DFT-HSE06 run on LiAg24Ca7F48 (Cm) finished: computed electronic band gap = 0.44 eV
DFT-HSE06 run on Gd2S3-type scandium oxide finished: computed electronic band gap = 3.97 eV; vs measured: Sc2O3 (Ia-3): band gap 6.0 eV (approximate)
r2SCAN+U run on LiNi8Ga3O16 (Pm) finished: computed electronic band gap = 0.00 eV
DFT-HSE06 run on Hf2GeTe2 (P-3c1) finished: computed electronic band gap = 0.00 eV